Simulation summary

ωB97M-V//ωB97X-D3(BJ) gives the ligand redistribution MoF6(g) + AlH3(g) → MoHF5(g) + AlH2F(g) (remark: not checked against measurements) a transition-state enthalpy at 298 K (relative to the separated reactants, singlet path, step 2 of 2) of -99.2 kJ/mol.
PBE0-D3(BJ)//ωB97X-D3(BJ) gives the gas-phase addition Ta((CH3)3CN)(N(CH3)2)3 + BH3 → TaH(BH2NC(CH3)3)(N(CH3)2)3 (remark: not checked against measurements; part of the path wasn't followed, so the barrier may be higher) a transition-state enthalpy at 298 K (relative to the separated reactants, singlet path, step 2 of 2) of -109.2 kJ/mol.
r2SCAN-D4//ωB97X-D3(BJ) predicts that the ligand redistribution GeCl4(g) + AlH3(g) → GeHCl3(g) + AlH2Cl(g) (remark: not checked against measurements; part of the path wasn't followed, so the barrier may be higher) has a transition-state enthalpy at 298 K (relative to the separated reactants, singlet path) of -16.2 kJ/mol.
PW6B95-D3(BJ)//ωB97X-D3(BJ) gives the gas-phase ligand exchange NbBr5 + Al(CH3)3 → Nb(CH3)Br4 + Al(CH3)2Br (remark: not checked against measurements; one step's saddle wasn't found in DFT) a transition-state enthalpy at 298 K (relative to the separated reactants, singlet path, step 2 of 2) of -63.8 kJ/mol.